First-principles data

Compound & Symmetry & System & Theory & Remark & Result & experimental value \\
\hline
BaNa2SiSe4 & I-42m & - & HSE06 & - & volume 28 Å³/atom & - \\
PtMnF6 & R-3 & - & r2SCAN & not the ground state & lattice constant a 5.107 Å; lattice constant c 14.10 Å; density 5.694 g/cm³; mean distance to the nearest neighbour 1.972 Å; shortest distance between two atoms 1.959 Å & a = 5.09, c = 14.23 Å (LiSbF6 type, powder), density = 5.64 g/cm³ (LiSbF6 type, powder) \\
YSc3Zn8 & P3m1 & neutral Zn-on-Sc antisite (next to 3 Sc, 1 Y and 12 Zn), 36-atom cell & HSE06 & - & density of states within about 0.4 eV of the Fermi level 0.489 states/eV per atom & - \\
Pt2YBa(110) surface & P4/mmm & 7.5 Å thick film & HSE12 & doubtful & density of states within about 0.2 eV of the Fermi level 0.320 states/eV per atom & - \\
CdInAsS & R3m & - & EV93 & - & mean electron mass 0.08 m_e & - \\
CoFe6(0001) surface & R-3m & 11.3 Å thick film & HISS & doubtful: the cells may be in different spin or electronic states, so their differences needn't come from the stated change & density of states within about 0.2 eV of the Fermi level 0.190 states/eV per atom; spin polarisation near the Fermi level 21.93 %; largest spin moment on one atom 3.265 μB & - \\
CuTbSb2 & P4/nmm & - & PBEsol & - & net moment 1.5 μB/atom & - \\
La2AgCu3As4 & C222 & Zn substituting for As (site 2 of 3), 1 in 12 & r2SCAN & - & lattice constant a 6.144 Å; lattice constant b 6.157 Å; lattice constant c 10.11 Å; mean distance from the doped site to its 4 nearest neighbours 2.482 Å; change in volume per atom -1.058 % & - \\